crystal; symmetry; system; theory; remark; result
InN(0001) with adsorbed H; -; "reaction N2H4(g) + H* → N2H3* + H2(g) (exchange with a surface group; the molecule's H atom bonds to the surface group's H atom, and the rest of the molecule stays on the surface) at a surface In atom, three out of four top-layer atoms carry H, 1.30 nm² simulation cell"; transition-state theory on HSE06-D3(BJ)//r2SCAN+rVV10; "not checked against measurements; other bonds change too"; "log10[k(400 °C)/s⁻¹], starting from the adsorbed state 6.8; log10[k(550 °C)/s⁻¹], starting from the adsorbed state 8.0; log10[k(700 °C)/s⁻¹], starting from the adsorbed state 8.8"
bare (-111) surface of monoclinic ZrO2; -; "Cl atom (bonded to Ta; Cl-Ta 2.32 Å) of intact adsorbed TaCl5, surface coverage 0.75 nm⁻²"; r2SCAN ΔSCF on r2SCAN+rVV10 geometries; its lab check passed, but had no case like this; Cl 2p3/2 BE (vs. E_vac of the adsorbate-free surface, one-point calibration to experiment) 203.62 eV
As substituting for Si at the coincidence interface of tetragonal MoSi2(110) with bcc Ta(110); -; one solute atom per 1.06 nm², matched at 3:7 surface cells, rotated by 24.7°, Ta strained by 1.4% and -3.1%; RPBE; "the same calculation in r2SCAN missed its lab check; an idealized interface, with no sites tried inside the Ta; the conductor would break within itself first"; Rice-Wang strengthening energy per solute atom (positive = strengthening, negative = embrittling), solute remaining on the Ta surface -1.61 eV
gaseous PbMe2; -; name: dimethyllead; G0W0@ωB97X-D3(BJ)//ωB97X-D3(BJ); not checked against measurements; "negative of the energy of occupied level 2 relative to vacuum, counted from the highest, degenerate levels grouped 9.3 eV; negative of the energy of occupied level 3 relative to vacuum, counted from the highest, degenerate levels grouped 13.4 eV; negative of the energy of occupied level 4 relative to vacuum, counted from the highest, degenerate levels grouped 13.8 eV; negative of the energy of occupied level 5 relative to vacuum, counted from the highest, degenerate levels grouped 15.3 eV; negative of the energy of occupied level 6 relative to vacuum, counted from the highest, degenerate levels grouped 21.3 eV; negative of the energy of occupied level 7 relative to vacuum, counted from the highest, degenerate levels grouped 21.9 eV"
tetragonal BaTiO3; -; Mn_Ba defect, chemical potentials referenced to the elemental phases; r2SCAN with HSE06 band edges; "the perfect host is probably unstable at 0 K; not checked against measurements"; "formation energy ΔE_f with the Fermi level at the center of the bandgap 3.11 eV; thermodynamically stable charge state at E_F = E_VBM + E_g/2 1 e"
Lu-for-W substitution in a freestanding 2H-phase WS2 monolayer; -; -; dielectric-dependent range-separated hybrid r2SCAN; a further charge may be stable; "equilibrium charge state at midgap -1 e; largest stable q (signed) 1 e; minimum stable charge state -2 e"
a Si dangling bond (backed by two Si and one Ge) with B in place of the Si near the interface of SiO2 on Si0.5Ge0.5(001) strained to Si; -; 0.8 Å into the Si0.5Ge0.5 from interface 2; HSE06; "one site in one model; shallow levels aren't counted"; "preferred charge state in the p-type limit (Fermi level at the Si0.5Ge0.5 VBM) 0.00 e; charge state with the lowest formation energy for E_F at the CBM of Si0.5Ge0.5 -1 e"
elementary step COOH* → CO* + OH* over silicon-terminated ZrSi2(021) indexed with c < a < b; -; -; optB88-vdW//rev-vdW-DF2; not checked against measurements; Δ_rE for separately adsorbed species -0.81 eV
hydroxylated hexagonal La2O3(0001) (10.0 OH/nm²); -; "Cl atom (bonded to Hf; accepting an H bond from O) of intact adsorbed HfCl4, surface coverage 0.83 nm⁻²"; r2SCAN+rVV10; "one of several forms of this termination; the surface is metastable, as it has a lower form; a bond of the surface opens"; "bonded Cl–Hf distance 2.43 Å; accepted H-bond length (H···acceptor, O donor) 2.18 Å; vertical distance above the highest heavy atom of the adsorbate-free surface 2.4 Å"
wurtzite AlN; P6_3mc, hexagonal; Ti_Al–Zn_Al center, charge state 0; r²SCAN; such values missed their lab check, which had only other elements; "initial-state Al 2p ΔBE referenced to the defect-free host (1 atom, distance to defect center 3.9 Å, algebraic minimum over 2 nonequivalent sites at that distance) -0.22 eV; initial-state Al 2p core-level binding energy shift relative to the pristine crystal for an atom 3.9 Å from the defect center (higher value of 2 inequivalent site types at that distance) 0.18 eV; Al 2p ΔBE (initial state, defective minus perfect crystal, 2-atom average at 4.1 Å from the defect center) -0.27 eV; Al 2p ΔBE (initial state, defective minus perfect crystal, 2-atom average at 4.4 Å from the defect center) -0.24 eV"
amorphous In-Zn oxide (In:Zn = 2:1); -; "O atom (bonded to 3 In; 3.44 Å from the defect) at an O vacancy (charge 0; the missing O was bonded to 3 In and 1 Zn; nearest metals In at 1.7 Å, In at 2.2 Å, Zn at 2.3 Å, In at 2.7 Å and Zn at 3.4 Å)"; r²SCAN; "not checked against measurements; a learned potential made the glass; it may ionize in a larger cell; with the core hole its sign may differ"; "ΔE_B(O 1s, initial state) with respect to the pristine-film O average -0.41 eV; initial-state chemical shift of the O 1s XPS binding energy from the same atom's defect-free value -0.18 eV"
SiH2CH3–NiSi(010) adsorption system (nickel/silicon surface termination, Miller indices in the b < a < c setting); -; -; rev-vdW-DF2; "a bond is so stretched that an adsorbate may be little more than its pieces; some starts fell apart, so it may be short-lived"; "shortest Si-Ni distance (adsorbate Si, surface Ni) 2.29 Å; minimum Si-Si bond length between adsorbate and surface 2.34 Å; shortest H-Si distance (adsorbate H, surface Si) 1.68 Å; shortest H-Ni distance (adsorbate H, surface Ni) 1.62 Å; d(C–H) in the adsorbate 1.10 Å; d(C–Si) in the adsorbate 1.88 Å"
amorphous indium gallium oxide with an atomic In:Ga ratio of 3:1; -; "O atom (bonded to 1 In and 2 Ga; 2.69 Å from the defect) at an O vacancy (charge 0; the missing O was bonded to 3 In and 1 Ga; nearest metals In at 1.8 Å, In at 2.0 Å, Ga at 2.1 Å, In at 2.7 Å and Ga at 3.7 Å)"; r²SCAN; "such values missed their lab check; a learned potential made the glass; it may ionize in a larger cell"; "¹⁷O quadrupolar coupling constant C_Q 5.32 MHz; EFG asymmetry parameter η 0.60"
bond-breaking step HCHO* → HCO* + H* on chlorine-precovered rhodium (111), 6.0 Cl nm⁻²; -; 1.01 nm² surface supercell; rev-vdW-DF2; not checked against measurements; Δ_rE for separately adsorbed species -0.54 eV
hydroxylated wz-ZnO(10-10) surface bearing 3.0 terminal and 3.0 bridging OH plus 3.0 H2O per nm²; -; reaction O-H* + GaMe3 → O-GaMe2* + CH4 (first ligand exchange), surface cell area 1.34 nm²; r2SCAN+rVV10; this method missed its lab check on barriers; "activation barrier relative to the adsorbed state 0.69 eV; transition-state energy relative to the separated reactants -0.36 eV; reverse activation energy from the adsorbed products 2.03 eV; effective energy barrier including the desorption step (largest climb from any state to any later state) 0.69 eV"
amorphous indium zinc oxide with an atomic In:Zn ratio of 1:3; -; O atom (neighbours Zn at 1.92 Å (which has 4 O), Zn at 1.98 Å (4 O), In at 2.05 Å (6 O), In at 2.10 Å (5 O)), melt-quench model no. 5, without defects, 1 eV smearing, energy calibration from the experimental ZnO peak position; LAK with a full core hole on r2SCAN geometries; "such values missed their lab check; a learned potential made the glass"; "onset energy of the oxygen K-edge NEXAFS spectrum at the 0.25 Mb level 531.90 eV; center of gravity of the O K-edge absorption from 528 to 548 eV 538.97 eV; position of the 1st of 3 absorption peaks at the O K edge 533.7 eV; O K-edge XAS peak position (peak 2 of 3) 540.1 eV; E_peak (O K-edge absorption, peak 3 of 3) 546.4 eV"
reaction Ru(PhEt)(chd)* → Ru(cyclo[C(CH2CH2)CHCHCHCHCH])(chd)* + H* on Ru(10-15) precovered with 5.9 NH per nm²; -; 1.69 nm² cell, PhEt: ethylbenzene, chd: 1,3-cyclohexadiene; rev-vdW-DF2; "this method missed its lab check on clean surfaces' barriers; a bond is so stretched that an adsorbate may be little more than its pieces; the layer rearranges into a higher form than its reference, and a lower one may exist; an adsorbate's ring lies on the surface, and has nearly left its metal; it may split as it lands; the search may have missed a lower arrangement of the layer"; energy barrier for the surface reaction from the adsorbed initial state 0.90 eV
BaZrO3; Pm-3m, cubic; cubic perovskite, uniaxial tension along [111], lateral stresses relaxed; r²SCAN; past the first instability in r2SCAN; "ε_trans (⊥ load, ⊥ [1-10]) at ε_axial = +52.5% -7.1 %; ε_trans (⊥ load, ⊥ [1-10]) at ε_axial = +55% -7.3 %; ε_trans (⊥ load, ⊥ [1-10]) at ε_axial = +57.5% -7.4 %"
fluorinated m-HfO2(001) with 7.6 bridging F/nm²; -; F atom (bonded to B) of intact adsorbed BF3, surface coverage 0.95 nm⁻²; PBEsol ΔSCF on r2SCAN+rVV10 geometries; "not checked against measurements; one of several forms of this termination; the surface is metastable, as it has a lower form"; F 1s binding energy shift relative to F bonded to B in gas-phase BF3 -2.83 eV
adsorbed COOH on Mo(321) with preadsorbed CH2CHCH2 at 2.7 per nm²; -; 1.11 nm² surface supercell; rev-vdW-DF2; -; "shortest O-Mo distance (adsorbate O, surface Mo) 2.16 Å; shortest C-Mo distance (adsorbate C, surface Mo) 2.07 Å; maximum O-C bond length within the adsorbate 1.43 Å; d(O–H) in the adsorbate 0.98 Å"
aqueous Ti(OH)3-OTi(OH)3 + OH⁻ reaction (Ti–O cleavage, TiO2 cluster model); -; 6 additional explicit water molecules, 1 M etchant, hydrolysis; ωB97M-V/SMD//B3LYP-D4; "this method missed its lab check; the metal has fewer neighbors than in many solids, so may react far more easily than its film; the metal may hold too few waters; ωB97M-V's barriers on metals are below measured ones; forms with a further bridge, which can be much lower, were left out"; "free energy of activation ΔG_act (25 °C, max. rise from reactants or any prior minimum) 36.6 kJ/mol; per-bond log10 TST rate (rate in s⁻¹) for 1 M etchant at T = 25 °C 6.4"
reaction Al(N(CH3)2)Cl2* → AlCl2* + N(CH3)2* on Al/Cu-terminated θ-CuAl2(101); -; -; RPBE//rev-vdW-DF2; -; "energy barrier for the surface reaction from the adsorbed initial state 0.54 eV; apparent activation energy relative to the gas-phase reactant -0.40 eV"
hydroxylated α-Al2O3(0001) surface with 15.3 bridging OH groups per nm²; -; "C atom (in a molecule with no bond to the surface; bonded to 2 O and C) of intact adsorbed EtCOOH, surface coverage 0.73 nm⁻²"; r2SCAN ΔSCF on r2SCAN+rVV10 geometries; "not checked against measurements; less sure, as electrons probably drifted into a level that the hole pulls down"; "ΔBE(C 1s) relative to the C bonded to 2 O and C in gaseous propanoic acid -1.49 eV; final-state (screening) part of the C 1s shift (relative to C bonded to 2 O and C in gaseous EtCOOH) -1.15 eV"
rock-salt ZnO with 1 Be for Zn in 16 formula units; -; stress-free, space group R3m; r2SCAN+rVV10; not checked against measurements; "ECoN(Be) 3; max. Be displacement from ideal site 0.74 Å; max. O displacement from ideal site 0.19 Å"